{"formula": "YIn3Te4", "sg": "R-3m", "xc": "DFT (LDA)", "electronic DOS in a window of about ±0.4 eV centered on the Fermi energy [states/eV per atom]": 0.321}
{"formula": "fluorite-type PtSn2", "sg": "Fm-3m", "xc": "r2SCAN+SOC", "electronic DOS in a window of about ±0.4 eV centered on the Fermi energy [states/eV per atom]": 0.320}
{"formula": "Au3Ag2In4", "sg": "P3m1", "case": "neutral point defect In_Au (next to 4 Ag and 4 In), periodic cell with 36 atoms", "xc": "hybrid DFT (HSE06)", "electronic DOS in a window of about ±0.4 eV centered on the Fermi energy [states/eV per atom]": 0.296}
{"formula": "Ti6V6Cr2Cu", "sg": "Fmmm", "xc": "DFT (PBEsol)", "electronic DOS in a window of about ±0.4 eV centered on the Fermi energy [states/eV per atom]": 1.458, "near-E_F spin polarization [%]": -7.56, "highest Gamma-point phonon wavenumber of the calculated cell [1/cm]": 264.0, "max. atomic spin moment m_s [μ_B]": 0.568}